Relaxed structures from a DFT study of these cases:
- cleavage on the (01-11) plane of Al2O3 (R-3c); corundum-type structure
- the (01-11) surface of Al2O3 (R-3c); corundum-type structure, a corrugated cut whose sides interlock by 0.44 Å, with O outermost on both sides

They can include metastable forms, forms that only their symmetry keeps from distorting, and reference structures, such as a clean host or a free molecule. Many lattices were held, and may come from another functional. Learned potentials proposed many of the starting structures, and made any amorphous part.

A slab (36 Al and 54 O atoms), relaxed in r2SCAN with the first 24 atoms held:
90
Lattice="4.7554 0 0 2.3777 13.6232 0 0 0 25.5" pbc="T T F"
Al 2.378 3.11 11.23
O 4.027 3.946 11.378
O 3.834 12.995 11.484
O 1.649 8.42 11.59
Al 4.755 9.256 11.739
Al 4.755 0.632 11.884
O 3.106 1.468 12.032
O 3.299 10.517 12.138
O 5.484 5.942 12.245
Al 2.378 6.778 12.393
Al 4.755 11.777 12.538
O 6.405 12.613 12.686
O 3.834 8.039 12.793
O 1.649 3.464 12.899
Al 4.755 4.3 13.047
Al 2.378 9.299 13.192
O 5.484 10.135 13.341
O 3.299 5.561 13.447
O 0.728 0.986 13.553
Al 2.378 1.822 13.702
Al 4.755 6.821 13.847
O 1.649 7.657 13.995
O 3.834 3.083 14.101
O 4.027 12.131 14.207
O 1.628 1.047 6.405
O 3.603 3.056 6.703
Al 4.861 1.766 6.806
O 5.073 6.068 6.976
O 3.16 12.044 7.034
Al 4.621 12.999 7.294
Al 4.524 4.499 7.369
O 3.805 0.547 7.509
O 4.062 9.386 7.636
Al 2.628 10.452 7.845
Al 2.463 1.95 7.859
O 0.892 2.955 8.016
Al 4.623 7.555 8.016
O 5.674 11.712 8.098
O 2.984 7.071 8.41
Al 2.35 12.879 8.597
O 6.313 9.287 8.73
O 1.587 0.274 8.775
O 3.86 4.636 9.001
Al 4.841 10.305 9.188
Al 2.346 5.681 9.286
O 3.158 11.344 9.417
O 5.591 6.769 9.503
O 3.154 2.215 9.561
Al 4.761 3.108 9.803
Al 2.411 8.159 9.858
O 4.025 8.914 10.144
O 1.419 4.342 10.159
O 6.399 13.361 10.249
Al 2.376 0.555 10.415
Al 4.722 5.641 10.619
O 0.936 1.871 10.808
O 3.084 6.386 10.797
O 5.511 10.877 10.898
Al 2.389 11.687 11.078
Al 2.398 12.923 14.377
Al 2.384 4.354 14.508
O 5.496 5.199 14.662
O 3.327 0.603 14.802
O 3.105 9.647 14.823
Al 4.748 10.564 15.035
Al 4.737 1.842 15.088
O 1.593 2.739 15.354
O 4.02 7.199 15.469
O 6.237 11.741 15.483
Al 2.349 8.061 15.686
O 0.822 0.305 16.011
O 3.139 4.734 16.125
Al 4.836 12.949 16.13
O 5.667 9.31 16.155
Al 4.761 5.643 16.3
Al 2.5 10.477 16.394
O 3.975 11.407 16.583
O 3.885 2.272 16.787
O 1.444 6.852 16.798
Al 4.611 8.052 17.039
Al 2.226 2.991 17.073
O 3.112 8.956 17.217
O 0.944 4.448 17.395
Al 4.696 0.713 17.481
Al 2.509 5.566 17.634
O 5.67 13.412 17.644
O 3.995 6.492 17.861
Al 4.599 3.308 18.125
O 1.032 1.98 18.256
O 3.057 3.96 18.54

A slab (36 Al and 54 O atoms), relaxed in r2SCAN with the first 24 atoms held:
90
Lattice="4.7554 0 0 2.3777 13.6232 0 0 0 24.7" pbc="T T F"
O 5.484 10.898 10.83
Al 2.378 11.734 10.978
Al 2.378 3.11 11.123
O 4.027 3.946 11.272
O 3.834 12.995 11.378
O 1.649 8.42 11.484
Al 4.755 9.256 11.633
Al 4.755 0.632 11.778
O 3.106 1.468 11.926
O 3.299 10.517 12.032
O 5.484 5.942 12.138
Al 2.378 6.778 12.287
Al 4.755 11.777 12.432
O 6.405 12.613 12.58
O 3.834 8.039 12.686
O 1.649 3.464 12.793
Al 4.755 4.3 12.941
Al 2.378 9.299 13.086
O 5.484 10.135 13.235
O 3.299 5.561 13.341
O 0.728 0.986 13.447
Al 2.378 1.822 13.595
Al 4.755 6.821 13.74
O 1.649 7.657 13.889
O 1.627 1.052 6.299
O 3.601 3.062 6.598
Al 4.861 1.772 6.701
O 5.06 6.08 6.868
O 3.155 12.05 6.931
Al 4.616 13.006 7.191
Al 4.521 4.508 7.264
O 3.802 0.555 7.404
O 4.06 9.395 7.536
Al 2.625 10.459 7.748
Al 2.463 1.96 7.751
O 0.891 2.962 7.909
Al 4.616 7.565 7.916
O 5.667 11.723 8
O 2.977 7.08 8.308
Al 2.346 12.886 8.488
O 6.308 9.303 8.639
O 1.582 0.28 8.67
O 3.857 4.641 8.895
Al 4.834 10.32 9.099
Al 2.343 5.687 9.183
O 3.15 11.357 9.317
O 5.587 6.771 9.397
O 3.153 2.22 9.455
Al 4.76 3.113 9.697
Al 2.41 8.168 9.756
O 4.027 8.917 10.037
O 1.418 4.344 10.053
O 6.396 13.369 10.144
Al 2.371 0.561 10.31
Al 4.721 5.642 10.514
O 0.935 1.873 10.702
O 3.084 6.387 10.693
O 3.813 3.088 13.983
O 4.035 12.139 14.065
Al 2.406 12.925 14.266
Al 2.38 4.357 14.399
O 5.493 5.198 14.556
O 3.327 0.607 14.695
O 3.106 9.649 14.715
Al 4.75 10.57 14.917
Al 4.731 1.849 14.975
O 1.585 2.742 15.246
O 4.019 7.201 15.362
O 6.24 11.748 15.371
Al 2.349 8.065 15.578
O 0.826 0.305 15.9
O 3.136 4.735 16.017
O 5.668 9.315 16.046
Al 4.844 12.956 16.021
Al 4.759 5.647 16.194
Al 2.502 10.481 16.28
O 3.977 11.416 16.457
O 3.883 2.274 16.676
O 1.443 6.857 16.691
Al 4.61 8.058 16.93
Al 2.223 2.996 16.963
O 3.112 8.963 17.11
O 0.942 4.453 17.288
Al 4.699 0.715 17.368
Al 2.507 5.57 17.526
O 5.673 13.414 17.537
O 3.993 6.496 17.753
Al 4.597 3.31 18.015
O 1.029 1.983 18.145
O 3.056 3.962 18.431

A slab (36 Al and 54 O atoms), relaxed in r2SCAN with the first 24 atoms held:
90
Lattice="4.7554 0 0 2.3777 13.6232 0 0 0 24.9" pbc="T T F"
O 5.484 10.898 10.936
Al 2.378 11.734 11.084
Al 2.378 3.11 11.23
O 4.027 3.946 11.378
O 3.834 12.995 11.484
O 1.649 8.42 11.59
Al 4.755 9.256 11.739
Al 4.755 0.632 11.884
O 3.106 1.468 12.032
O 3.299 10.517 12.138
O 5.484 5.942 12.245
Al 2.378 6.778 12.393
Al 4.755 11.777 12.538
O 6.405 12.613 12.686
O 3.834 8.039 12.793
O 1.649 3.464 12.899
Al 4.755 4.3 13.047
Al 2.378 9.299 13.192
O 5.484 10.135 13.341
O 3.299 5.561 13.447
O 0.728 0.986 13.553
Al 2.378 1.822 13.702
Al 4.755 6.821 13.847
O 1.649 7.657 13.995
O 3.893 5.369 6.209
O 5.988 7.558 6.603
Al 2.565 6.437 6.741
O 3.026 12.176 7.035
O 3.283 0.596 7.291
Al 4.876 4.564 7.366
Al 4.575 12.819 7.442
O 1.745 5.093 7.586
O 4.048 9.641 7.683
Al 2.539 10.515 7.905
O 0.681 2.78 7.966
Al 4.972 8.012 7.972
Al 2.165 1.805 8.102
O 5.669 11.688 8.196
O 3.333 7.119 8.277
Al 6.973 13.01 8.554
O 1.431 0.268 8.801
O 6.271 9.279 8.787
O 4.055 4.675 8.999
Al 2.428 5.555 9.179
Al 4.765 10.369 9.283
O 3.122 11.411 9.431
O 5.78 6.825 9.472
O 3.092 2.214 9.58
Al 4.758 3.113 9.743
Al 2.455 8.072 9.875
O 4.019 8.932 10.142
O 1.473 4.317 10.203
O 6.334 13.387 10.237
Al 2.343 0.583 10.489
Al 4.81 5.667 10.544
O 3.145 6.411 10.736
O 0.913 1.854 10.809
O 3.843 3.078 14.122
O 3.988 12.144 14.195
Al 2.413 4.349 14.442
Al 2.323 12.889 14.387
O 3.282 0.615 14.728
O 5.554 5.168 14.694
O 3.114 9.624 14.789
Al 4.678 10.483 15.056
Al 4.753 1.819 15.188
O 1.664 2.718 15.351
O 4.011 7.145 15.501
O 6.109 11.73 15.459
Al 2.368 8.186 15.648
Al 4.705 13 15.752
O 0.7 0.257 15.933
O 3.324 4.664 16.13
O 5.617 9.276 16.144
Al 4.915 5.545 16.377
O 1.464 6.867 16.735
O 3.8 11.437 16.655
Al 2.591 3.128 16.829
O 4.074 2.152 16.965
Al 4.594 8.04 17.026
Al 2.161 10.544 16.959
O 3.085 8.914 17.248
O 5.388 13.462 17.345
Al 2.558 5.736 17.49
Al 4.635 0.368 17.566
O 1.473 4.337 17.64
O 4.107 6.379 17.896
Al 4.568 12.118 18.191
O 5.901 10.997 18.328
O 3.24 13.187 18.722

A slab (36 Al and 54 O atoms), relaxed in r2SCAN with the first 24 atoms held:
90
Lattice="4.7554 0 0 2.3777 13.6232 0 0 0 24.7" pbc="T T F"
O 5.484 10.898 10.83
Al 2.378 11.735 10.978
Al 2.378 3.11 11.123
O 4.027 3.946 11.272
O 3.834 12.995 11.378
O 1.65 8.42 11.484
Al 4.755 9.257 11.633
Al 4.755 0.632 11.778
O 3.106 1.468 11.926
O 3.299 10.517 12.032
O 5.484 5.942 12.138
Al 2.378 6.779 12.287
Al 4.755 11.777 12.432
O 6.405 12.614 12.58
O 3.834 8.039 12.686
O 1.65 3.464 12.793
Al 4.755 4.3 12.941
Al 2.378 9.299 13.086
O 5.484 10.135 13.235
O 3.299 5.561 13.341
O 0.728 0.986 13.447
Al 2.378 1.822 13.595
Al 4.755 6.821 13.74
O 1.65 7.657 13.889
O 1.698 0.972 6.286
O 3.723 2.951 6.573
Al 4.912 1.625 6.702
O 3.141 12.06 6.965
O 1.45 5.15 7.177
Al 4.627 12.987 7.191
Al 4.808 4.219 7.349
O 3.813 0.48 7.426
O 4.019 9.592 7.61
Al 2.529 1.934 7.758
Al 2.522 10.5 7.788
O 0.871 2.663 8.041
O 5.691 11.699 8.025
O 3.156 7.14 8.261
Al 4.632 8.076 8.438
Al 2.375 12.912 8.524
O 1.621 0.2 8.7
Al 2.286 5.599 8.692
O 6.221 9.24 8.673
O 3.927 4.631 8.818
Al 4.784 10.493 9.14
O 5.649 6.809 9.349
O 3.114 11.353 9.355
O 3.169 2.193 9.471
Al 4.779 3.082 9.743
Al 2.384 7.985 9.798
O 1.427 4.328 10.021
O 4.027 8.905 10.006
O 6.396 13.358 10.157
Al 2.376 0.574 10.326
Al 4.724 5.627 10.449
O 0.943 1.847 10.734
O 3.1 6.422 10.658
O 3.813 3.086 13.985
O 4.033 12.134 14.061
Al 2.409 12.928 14.269
Al 2.38 4.359 14.393
O 5.492 5.198 14.561
O 3.328 0.604 14.697
O 3.106 9.651 14.713
Al 4.749 10.571 14.921
Al 4.732 1.851 14.976
O 1.586 2.739 15.248
O 4.019 7.202 15.363
O 6.24 11.746 15.37
Al 2.349 8.062 15.579
O 0.828 0.301 15.9
O 3.135 4.732 16.019
O 5.668 9.316 16.046
Al 4.847 12.956 16.026
Al 4.758 5.644 16.195
Al 2.501 10.48 16.281
O 3.977 11.416 16.457
O 3.884 2.27 16.678
O 1.442 6.857 16.693
Al 4.612 8.056 16.931
Al 2.227 2.999 16.961
O 3.114 8.963 17.109
O 0.942 4.453 17.292
Al 4.703 0.714 17.369
Al 2.507 5.568 17.528
O 5.683 13.406 17.541
O 3.992 6.496 17.754
Al 4.599 3.307 18.017
O 1.033 1.981 18.146
O 3.058 3.96 18.432
